Computed values

| Formula | Symmetry | Case | Method | Remark | Result |
|---|---|---|---|---|---|
| BiSbTe3 | P2/m, monoclinic | Ni interstitial defect (Ni_i), atomically ordered alloy | HSE | a lower state may be missing; a further charge may be stable; a charge may not be stable; this method missed its lab check | highest stable charge state 2 e |
| rutile TiO2, clean (110) surface | - | ordered monolayer of the carboxylic acid C7HF5O2 (R-COOH → RCOO* + H*, R = pentafluorophenyl, H* on a surface anion), coverage 3.49 molecules nm⁻², 2 per surface cell | BEEF-vdW on rev-vdW-DF2 geometries | this kind of calculation missed its lab check; sensitive to the slab's thickness; such changes were mostly too negative | work function change upon coating (vacuum level shift, no band bending) 0.21 eV |
| a-InGaZnO4 terminated by OH at an areal density of 6.9 nm⁻² | - | band of the antisymmetric C-H stretch of CH2 bonded to C and N (2 modes per cell) at the reacting site before the step O-H* + O-SiH2(NEt2)* → (O)2SiH2* + HNEt2 (earlier: SiH2(NEt2)2 binds at O-H and loses NEt2 as HNEt2), 1.2 nm² supercell | rev-vdW-DF2 | one small patch, and a learned potential made the glass | average bond length for the stretching mode 1.105 Å |
| Ti(CH3O)Cl3 + CH3OH → Ti(CH3O)2Cl2 + HCl protolysis transition state in the gas phase | - | reaction path with spin multiplicity 1 | ωB97X-D3(BJ) | - | r_Ti–Cl (breaking bond) 2.82 Å; Mayer bond order for the Ti-Cl bond being cleaved 0.39; r_H–O (breaking bond) 1.29 Å; Mayer bond order for the H-O bond being cleaved 0.31; r(Ti–O) for the bond being formed 1.89 Å; Mayer bond order of the incipient Ti···O bond 0.69 |